Simulation summary

Task: estimate the rev-vdW-DF2 result for the band of the Si-O stretch of O bonded to Hf and Si (mixed with the symmetric Hf-O stretch of O bonded to Hf and Si; the higher in wavenumber of 2 such; one mode per cell) at the reacting site after the step O-H* + O-HfBr3* → (O)2HfBr2* + HBr (earlier: HfBr4 binds at O-H and loses Br as HBr) on amorphous SiO2 with 4.1 OH/nm² (computational cell 1.5 nm² in area) (remark: such values missed their lab check in r2SCAN+rVV10; one small patch, and a learned potential made the glass; the product may have lower forms).
Answer: harmonic wavenumber 1039 cm-1